Computed values

When Cd3Se2Te [Cmc21] (-2% biaxial strain in the (010) plane) is calculated with PBEsol, the longest distance from Cd to its first shell of neighbours is 2.777 Å and the strain normal to the (010) plane is 1.731 %.
We ran PET-OMAD-S (machine-learned potential) on Ti$_3$Hg [Pm$\bar{3}$m, no. 221] and found that its lowest optical phonon at the zone centre (negative if imaginary) is 140.7 cm⁻¹.